Computed values

## Sc2GaAlO6 (Cm)
DFT-r2SCAN results
lattice parameter along the a axis: 11.80 angstrom
b-axis lattice constant: 3.055 angstrom
lattice constant c: 6.359 angstrom
lattice parameter β (conventional cell): 106.9 deg

## Ti3Ni3Al2 (Pm, no. 6)
DFT-PBEsol results
lattice parameter along the a axis: 5.060 angstrom
b-axis lattice constant: 4.170 angstrom
lattice constant c: 5.301 angstrom
lattice parameter β (conventional cell): 108.2 deg

## Ga2SiO5 (Pnma, no. 62)
DFT-PBE results
lattice parameter along the a axis: 8.030 angstrom
b-axis lattice constant: 5.995 angstrom
lattice constant c: 7.809 angstrom

## TiPt2Se6 (P-3m1, no. 164), phosphorus on the selenium site (site 1 of 3), on 1 of 24 sublattice sites
PBE+D3(BJ) results
lattice parameter along the a axis: 3.680 angstrom
lattice constant c: 15.56 angstrom
⟨dNN⟩ (dopant site, 3-fold coordination): 2.382 angstrom
relative change in mean atomic volume: -1.010 %

## Ge3Si3P4As2, nanosheet
DFT-PBEsol results
lattice parameter along the a axis: 3.605 angstrom
b-axis lattice constant: 20.95 angstrom
z_max − z_min of the atomic positions: 4.982 angstrom

## W3AlC2 (P63/mmc, no. 194), indium on the aluminum site, In doping level: 25%
DFT (LDA) results
lattice parameter along the a axis: 3.042 angstrom
lattice constant c: 18.50 angstrom
⟨dNN⟩ (dopant site, 12-fold coordination): 2.997 angstrom
relative change in mean atomic volume: 1.392 %

## LaRu3C2 (P6/mmm, no. 191)
DFT-PBE results
lattice parameter along the a axis: 5.560 angstrom
lattice constant c: 2.919 angstrom
density ρ: 9.905 g/cm^3
mean nearest-neighbour distance: 2.294 angstrom
average distance between La and its 20 nearest neighbours: 3.139 angstrom

## ordered Ga0.5Al0.5As (P3m1, no. 156), silicon on the arsenic site (site 1 of 6), on 1 of 18 sublattice sites
DFT-r2SCAN results
lattice parameter along the a axis: 3.994 angstrom
lattice constant c: 19.85 angstrom
⟨dNN⟩ (dopant site, 4-fold coordination): 2.429 angstrom
relative change in mean atomic volume: 0.087 %

## SrPtSb3 (Fmm2)
DFT-PBE results
lattice parameter along the a axis: 7.536 angstrom
b-axis lattice constant: 7.542 angstrom
lattice constant c: 9.776 angstrom
density ρ: 7.746 g/cm^3
mean nearest-neighbour distance: 2.852 angstrom
average distance between Sr and its 18 nearest neighbours: 3.783 angstrom

## BaSr2MgGe2O8 (P-3m1, no. 164)
DFT-PBE results
lattice parameter along the a axis: 5.684 angstrom
lattice constant c: 7.191 angstrom

## Ti2TaCo3 (Cm)
DFT-r2SCAN results
lattice parameter along the a axis: 11.31 angstrom
b-axis lattice constant: 3.668 angstrom
lattice constant c: 7.732 angstrom
lattice parameter β (conventional cell): 91.30 deg

## ordered W0.8Mo0.2 (Fmmm, no. 69)
DFT-PBEsol results
lattice parameter along the a axis: 3.149 angstrom
b-axis lattice constant: 4.451 angstrom
lattice constant c: 22.30 angstrom
density ρ: 17.67 g/cm^3
mean nearest-neighbour distance: 2.724 angstrom
smallest interatomic separation: 2.723 angstrom

## Ni3Fe (I4/mmm, no. 139), gallium on the iron site, on 1 of 8 sublattice sites
DFT-PBE results
lattice parameter along the a axis: 3.546 angstrom
lattice constant c: 7.098 angstrom
⟨dNN⟩ (dopant site, 12-fold coordination): 2.531 angstrom
relative change in mean atomic volume: 0.397 %

## ordered PdSe0.75S1.25 (R3, no. 146), iodine on the sulfur site (site 3 of 3), I doping level: 10%
DFT-r2SCAN results
lattice parameter along the a axis: 8.565 angstrom
lattice constant c: 10.75 angstrom
average nearest-neighbor distance at the doped site: 2.681 angstrom
relative change in mean atomic volume: 2.825 %

## α-Bi, substitutional lead atom, Pb doping level: 6.25%
DFT-PBE results
lattice parameter along the a axis: 4.554 angstrom
lattice constant c: 12.12 angstrom
⟨dNN⟩ (dopant site, 3-fold coordination): 3.137 angstrom
relative change in mean atomic volume: -0.730 %

## TiCo2Be (Fm-3m, no. 225), tungsten on the titanium site, W doping level: 12.5%
DFT-PBE results
lattice parameter along the a axis: 5.592 angstrom
⟨dNN⟩ (dopant site, 8-fold coordination): 2.418 angstrom
relative change in mean atomic volume: 0.511 %